| Compound | Space group | Theory | Result |
|---|---|---|---|
| GaNOZn | Pmc2_1 | DFT-r2SCAN | square root of the per-axis mean-square displacement (MSD) of Zn at 298 K 0.077 Å; square root of the per-axis mean-square displacement (MSD) of Ga at 298 K 0.065 Å; square root of the per-axis mean-square displacement (MSD) of O at 298 K 0.072 Å; square root of the per-axis mean-square displacement (MSD) of N at 298 K 0.071 Å |
| CuNi3 | P4/mmm | DFT-r2SCAN | square root of the per-axis mean-square displacement (MSD) of Ni at 298 K 0.066 Å; square root of the per-axis mean-square displacement (MSD) of Cu at 298 K 0.069 Å |
| BaVO3 | P1 | r2SCAN+U | square root of the per-axis mean-square displacement (MSD) of Ba at 298 K 0.080 Å; square root of the per-axis mean-square displacement (MSD) of V at 298 K 0.070 Å; square root of the per-axis mean-square displacement (MSD) of O at 298 K 0.082 Å |
| Cu2MgNd2 | P4/mbm | DFT-r2SCAN | square root of the per-axis mean-square displacement (MSD) of Nd at 298 K 0.113 Å; square root of the per-axis mean-square displacement (MSD) of Mg at 298 K 0.128 Å; square root of the per-axis mean-square displacement (MSD) of Cu at 298 K 0.121 Å |
| Li2O9S2V | I4cm | r2SCAN+U | square root of the per-axis mean-square displacement (MSD) of Li at 298 K 0.130 Å; square root of the per-axis mean-square displacement (MSD) of V at 298 K 0.106 Å; square root of the per-axis mean-square displacement (MSD) of S at 298 K 0.096 Å; square root of the per-axis mean-square displacement (MSD) of O at 298 K 0.135 Å |
| BaSiN2 | Cmce | DFT-r2SCAN | square root of the per-axis mean-square displacement (MSD) of Ba at 298 K 0.085 Å; square root of the per-axis mean-square displacement (MSD) of Si at 298 K 0.066 Å; square root of the per-axis mean-square displacement (MSD) of N at 298 K 0.085 Å |
| B3Ge | Imma | DFT-r2SCAN | square root of the per-axis mean-square displacement (MSD) of Ge at 298 K 0.064 Å; square root of the per-axis mean-square displacement (MSD) of B at 298 K 0.061 Å |
| Ag3F4 | P63/m | DFT-r2SCAN | square root of the per-axis mean-square displacement (MSD) of Ag at 298 K 0.165 Å; square root of the per-axis mean-square displacement (MSD) of F at 298 K 0.192 Å |
| double perovskite Ba2O6RuTm | - | DFT-r2SCAN | square root of the per-axis mean-square displacement (MSD) of Ba at 298 K 0.080 Å; square root of the per-axis mean-square displacement (MSD) of Tm at 298 K 0.056 Å; square root of the per-axis mean-square displacement (MSD) of Ru at 298 K 0.050 Å; square root of the per-axis mean-square displacement (MSD) of O at 298 K 0.087 Å |
| BaZn(SeO4)2 | R-3 | DFT-r2SCAN | square root of the per-axis mean-square displacement (MSD) of Ba at 298 K 0.108 Å; square root of the per-axis mean-square displacement (MSD) of Zn at 298 K 0.094 Å; square root of the per-axis mean-square displacement (MSD) of Se at 298 K 0.083 Å; square root of the per-axis mean-square displacement (MSD) of O at 298 K 0.110 Å |
| As4Ba2CaIn2 | C2/m | r2SCAN+rVV10 | square root of the per-axis mean-square displacement (MSD) of Ba at 298 K 0.113 Å; square root of the per-axis mean-square displacement (MSD) of Ca at 298 K 0.111 Å; square root of the per-axis mean-square displacement (MSD) of In at 298 K 0.107 Å; square root of the per-axis mean-square displacement (MSD) of As at 298 K 0.104 Å |
| GeS | P2_1/m | r2SCAN+rVV10 | square root of the per-axis mean-square displacement (MSD) of Ge at 298 K 0.119 Å; square root of the per-axis mean-square displacement (MSD) of S at 298 K 0.116 Å |